DFT results

At the LAK ΔSCF on r2SCAN geometries level, a Ga atom (neighbours O at 1.90, 1.94, 1.96, 1.96 and 1.98 Å; nearest metal Ga at 2.88 Å; 2.7 Å from the defect) at an O vacancy (charge +2; the missing O was bonded to 4 Ga; nearest metals Ga at 2.0 Å, Ga at 2.1 Å, Ga at 2.5 Å, Ga at 2.7 Å and Ga at 3.1 Å) in amorphous-phase Ga₂O₃ (remark: not checked against measurements; a learned potential made the glass; without the cell's charged background, about 0.2 eV higher per unit of positive charge) shows a ΔE_B(Ga 2p) with respect to the pristine-film Ga average of 0.20 eV.

At the HSE06 ΔSCF on r2SCAN geometries level, a Ga atom (neighbours O at 1.82, 1.86, 1.88 and 1.97 Å; nearest metal Ga at 2.75 Å; 2.55 Å from the defect) at an O vacancy (charge +2; the missing O was bonded to 1 In and 2 Ga; nearest metals Ga at 2.4 Å, Ga at 2.6 Å, In at 2.6 Å, In at 3.0 Å and Ga at 3.1 Å) in amorphous In-Ga oxide (In:Ga = 1:5) (remark: not checked against measurements; a learned potential made the glass; includes a lasting rearrangement of the glass; without the cell's charged background, about 0.2 eV higher per unit of positive charge) shows a ΔE_B(Ga 2p) with respect to the pristine-film Ga average of 0.63 eV.

At the HSE06 ΔSCF on r2SCAN geometries level, a metal with a share of the trapped electrons at an O vacancy (charge 0) in amorphous ternary oxide containing indium and gallium in a mole ratio of 1 to 1 (remark: not checked against measurements; a learned potential made the glass; some sites may ionize in a larger cell; some sites aren't minima in HSE06; some sites include a lasting rearrangement of the glass) shows an average Ga 2p chemical shift at 30 gallium sites from the mean gallium binding energy in the defect-free film of -0.49 eV, a ΔE_B(Ga 2p) relative to the Ga average in the defect-free film (minimum of 30 Ga sites) of -1.11 eV, a Ga 2p core-level binding energy shift relative to the Ga average in the defect-free film (maximum over 30 sites where the atom is Ga) of -0.11 eV, a 1-sigma scatter of the Ga 2p core-electron binding energy shift (ΔCEBE) across 30 sites where the atom concerned is gallium of 0.25 eV, an average Ga 2p chemical shift for gallium bonded to 3 O (24 sites, relative to the mean gallium binding energy in the defect-free film) of -0.47 eV and an average Ga 2p chemical shift for gallium bonded to 4 O (6 sites, relative to the mean gallium binding energy in the defect-free film) of -0.55 eV.

According to LAK ΔSCF on r2SCAN geometries, a Ga atom (neighbours O at 1.82, 1.84, 1.96, 2.07 and 2.26 Å; nearest metal Zn at 2.97 Å; 2.34 Å from the defect) at interstitial H (charge +1; as a hydroxyl; nearest metals Ga at 2.3 Å, Zn at 2.4 Å, Zn at 2.4 Å, Ga at 2.7 Å and Ga at 3.0 Å) in amorphous InGaZnO_x (In/Ga/Zn molar ratio 1/4/1) (remark: not checked against measurements; a learned potential made the glass; without the cell's charged background, about 0.2 eV higher per unit of positive charge) has a ΔE_B(Ga 2p) with respect to the pristine-film Ga average of 0.40 eV.